{"formula": "Sr2MgBr6", "sg": "P-31m", "xc": "HSE06+D3", "formation energy [eV atom⁻¹]": -2.09}
{"formula": "AlSbO3", "sg": "R-3", "xc": "HSE06", "computed smallest direct band-gap energy Eg,dir [eV]": 4.67}
{"formula": "Li2PdC2", "sg": "Immm", "xc": "HSE06", "computed band gap Eg [eV]": 0.00}
{"formula": "CsW2O6", "sg": "Imma", "xc": "r²SCAN+U", "formation energy [eV atom⁻¹]": -2.27}
{"formula": "Li4Sn", "sg": "Imma", "xc": "r2SCAN", "mean atomic volume [Å3/atom]": 18.6}
{"formula": "Ba3Ge4Se", "sg": "P-43m", "xc": "r²SCAN+rVV10", "formation energy [eV atom⁻¹]": -0.92}
{"formula": "CrGe3O8", "sg": "Cmmm", "xc": "r2SCAN", "mean atomic volume [Å3/atom]": 9.3}
{"formula": "BaHfSe3", "sg": "Cmcm", "xc": "G₀W₀@r²SCAN (with r²SCAN's spin-orbit coupling added)", "computed spin-orbit-corrected G0W0 minimum direct gap [eV]": 1.62, "computed G0W0+SOC direct–fundamental gap difference [eV]": 0.40}